Simulation summary

When GaAl<sub>2</sub>NP<sub>2</sub> (#44) is calculated with PBEsol+D3(BJ), the heat of formation is -0.60 eV atom⁻¹.

When hexagonal close-packed Ti (under biaxial strain of +1% in the (10-10) plane) is calculated with GFN1-xTB (tight binding), the energy relative to the unstrained structure is 3.794 meV atom⁻¹ and the average in-plane stress (σ<sub>xx</sub> + σ<sub>yy</sub>)/2 (tensile > 0) is 2.311 GPa.

We ran DFT (r2SCAN) on InSnSb (#156) (+0.75% axial strain in the [0001] direction) (remark: without LO-TO splitting) and found that its highest-frequency Γ mode without LO–TO splitting is 126 cm^-1.

When YPd<sub>2</sub>Al (#194) (under 6 GPa) is calculated with DFT (r2SCAN), the cell volume per atom is 17.8 Å³/atom.

We ran r²SCAN+D3(BJ)-ATM on Cd<sub>2</sub>OS (#8) and found that its heat of formation is -0.98 eV atom⁻¹.

We ran MS0 on TaW2Ru (C2/m) and found that its density of states N(E) averaged over approximately E<sub>F</sub> ± 0.2 eV is 0.699 states/eV per atom and its avg. Fermi velocity v<sub>F</sub> is 5.114 10⁵ m/s.

When BaPdP (#194) is calculated with DFT-LDA, the heat of formation is -0.99 eV atom⁻¹.

When Y<sub>2</sub>GeSi<sub>2</sub> (#71) is calculated with HSE12s, the cell volume per atom is 20.6 Å³/atom.

When Rb<sub>2</sub>FCl (#166) is calculated with DFT (PBEsol) (remark: without LO-TO splitting), the highest-frequency Γ mode without LO–TO splitting is 188 cm^-1.

We ran DFT-LDA on Hf<sub>3</sub>TiSe<sub>5</sub>Te<sub>3</sub> (#156) (remark: doubtful: it includes the strain energy of another functional's geometry) and found that its heat of formation is -1.08 eV atom⁻¹.

We ran DFT (r2SCAN) on ScGe (#63) (under biaxial strain of +1.6% in the (001) plane) and found that its density of states N(E) averaged over approximately E<sub>F</sub> ± 0.2 eV is 0.465 states/eV per atom, its avg. Fermi velocity v<sub>F</sub> is 4.793 10⁵ m/s, its energy relative to the unstrained structure is 6.281 meV atom⁻¹ and its average in-plane stress (σ<sub>xx</sub> + σ<sub>yy</sub>)/2 (tensile > 0) is 3.106 GPa.

We ran DFT (r2SCAN) on TaWRu<sub>4</sub>Ag<sub>2</sub> (#12) and found that its calculated density is 13.71 g/cc, its ⟨d<sub>NN</sub>⟩ is 2.716 angstrom, its unit-cell parameter a is 9.694 angstrom, its unit cell dimension b is 5.456 angstrom, its unit-cell edge length c is 5.432 angstrom and its β angle of the conventional unit cell is 123.9 °.